DFT results

Ba2AuSn3 (No. 69), Pt dopant on an Au site, 1 in 4 by LDA (remark: doubtful: it includes the strain energy of another functional's geometry) -> substitution energy E_sub -0.19 eV
Ru2B3 (No. 194), Se dopant on a B site (6-fold site), 1 in 24 by PBEsol -> substitution energy E_sub 4.07 eV
TaCoNiAl (No. 216), Nb dopant on a Ta site, 1 in 8 by HSE06 (remark: doubtful: it includes the strain energy of another functional's geometry) -> substitution energy E_sub -6.66 eV
In3Al3N2As4 (No. 156), S dopant on an As site (site 3 of 4), 1 in 12 by r2SCAN -> substitution energy E_sub -0.83 eV
KAsSe2 (No. 9), S dopant on a Se site (site 2 of 4), 1 in 16 by HSE06 (remark: doubtful: it includes the strain energy of another functional's geometry) -> substitution energy E_sub -0.03 eV
enargite Cu3AsS4, Sn dopant on a Cu site (site 2 of 2), 1 in 12 by MACE-MPA-0 (machine-learned potential) -> substitution energy E_sub 0.26 eV
BeAg2SiTe4 (No. 82), Fe dopant on a Si site, 1 in 4 by r2SCAN -> substitution energy E_sub 0.72 eV
In6P2As3Sb (P3m1), N substituting for P (site 1 of 2), 1 in 6 by LDA (remark: doubtful: it includes the strain energy of another functional's geometry) -> substitution energy E_sub 1.14 eV